We ran r²SCAN on CoMn2Y (space group Cmcm, #63) and found that its volume is 18 Å³/atom.
We ran r²SCAN on NaMg$_{4}$ (space group Pbcm) and found that its volume is 26 Å³/atom.